First-principles data

amorphous Si₃N₄ with 4.3×10¹⁴ cm⁻² NH₂ and 4.3×10¹⁴ cm⁻² NH, inhibitor layer of hexafluoroacetylacetone (enol) (bound by Hhfac + NH2* → C5HO2F6* + NH3), 1.16 nm² supercell by ωB97M-V//r2SCAN+rVV10 (remark: r2SCAN+rVV10 missed its lab check on layers' densities and losses; one patch of a glass that a learned potential made; the slab has a lower form) => saturation coverage, until sites run out or further molecules gain over 0.5 eV less than the first 1.7 molecules per nm²
clean Ru(0001) surface, inhibitor layer of methanesulfonic acid (bound by MeSO3H → CH3SO3* + ½ H2), 1.57 nm² supercell by rev-vdW-DF2//r2SCAN+rVV10 (remark: r2SCAN+rVV10 missed its lab check on layers' densities and losses) => saturation coverage, until sites run out or further molecules gain over 1.4 eV less than the first 5.7 molecules per nm²
amorphous SiO2 with 4.1 OH per nm², inhibitor layer of CF3COOH (bound by CF3COOH + OH* → C2O2F3* + H2O), 1.45 nm² cell by HSE06-D3(BJ)//r2SCAN+rVV10 (remark: r2SCAN+rVV10 missed its lab check on layers' densities and losses; one patch of a glass that a learned potential made; the slab has a lower form) => saturation coverage, until sites run out or further molecules gain over 0.5 eV less than the first 3.4 molecules per nm²
hydroxylated monoclinic ZrO2(-111), with 4.5 bridging OH per nm², inhibitor layer of butanethiol (bound by BuSH + OH* → C4H9S* + H2O), 1.33 nm² cell by r2SCAN+rVV10 (remark: this method missed its lab check on layers' densities and losses) => saturation coverage, until sites run out or further molecules gain over 0.6 eV less than the first 3.0 molecules per nm²
amorphous HfO₂ surface with an OH density of 6.7 nm⁻², inhibitor layer of diethyl sulfide (bound by Et2S → Et2S*), 1.19 nm² supercell by rev-vdW-DF2//r2SCAN+rVV10 (remark: r2SCAN+rVV10 missed its lab check on layers' densities and losses; one patch of a glass that a learned potential made; this layer may not form) => saturation coverage, until sites run out or further molecules gain over 0.5 eV less than the first 2.5 molecules per nm²
amorphous Al₂O₃ surface with an OH density of 7.2 nm⁻², inhibitor layer of octylphosphonic acid (bound by OctPO3H2 → OctPO3H2*), 1.11 nm² supercell by optB88-vdW//r2SCAN+rVV10 (remark: r2SCAN+rVV10 missed its lab check on layers' densities and losses; one patch of a glass that a learned potential made; some protons have moved; the slab has a lower form) => saturation coverage, until sites run out or further molecules gain over 0.8 eV less than the first 4.5 molecules per nm²
clean Mo(110) surface, inhibitor layer of phenol (bound by phenol → C6H5O* + ½ H2), 1.54 nm² supercell by optB88-vdW//r2SCAN+rVV10 (remark: r2SCAN+rVV10 missed its lab check on layers' densities and losses) => saturation coverage, until sites run out or further molecules gain over 2.0 eV less than the first 2.6 molecules per nm²
amorphous TiO₂ surface with an OH density of 4.1 nm⁻², inhibitor layer of (dimethylamino)trimethylsilane (bound by SiMe3(NMe2) + H* → SiC3H9* + C2H7N), 1.46 nm² supercell by ωB97M-V//r2SCAN+rVV10 (remark: r2SCAN+rVV10 missed its lab check on layers' densities and losses; one patch of a glass that a learned potential made) => saturation coverage, until sites run out or further molecules gain over 0.7 eV less than the first 3.4 molecules per nm²
clean Cu(111) surface, inhibitor layer of pivalic acid (bound by tBuCOOH → C5H9O2* + ½ H2), 1.48 nm² supercell by r2SCAN+rVV10 (remark: this method missed its lab check on layers' densities and losses) => saturation coverage, until sites run out or further molecules gain over 0.6 eV less than the first 3.4 molecules per nm²
Si(100) (2×1) reconstructed surface with every dimer atom capped by one H, inhibitor layer of ethanol (bound by EtOH → C2H5O* + H*, opening a bond of the surface), 1.18 nm² supercell by r2SCAN+rVV10 (remark: this method missed its lab check on layers' densities and losses; this layer may not form) => saturation coverage, until sites run out or further molecules gain over 0.5 eV less than the first 3.4 molecules per nm²
pristine TiN(100), inhibitor layer of trimethoxy(propyl)silane (bound by Si(nPr)(OMe)3 → SiC5H13O2* + CH3O*), 1.78 nm² supercell by r2SCAN+rVV10 (remark: this method missed its lab check on layers' densities and losses; its electronic state is in doubt) => saturation coverage, until sites run out or further molecules gain over 0.5 eV less than the first 1.7 molecules per nm²
pristine NiAl(110), inhibitor layer of aniline (bound by aniline → C6H6N* + ½ H2), 0.92 nm² supercell by optB88-vdW//r2SCAN+rVV10 (remark: r2SCAN+rVV10 missed its lab check on layers' densities and losses) => saturation coverage, until sites run out or further molecules gain over 0.5 eV less than the first 4.3 molecules per nm²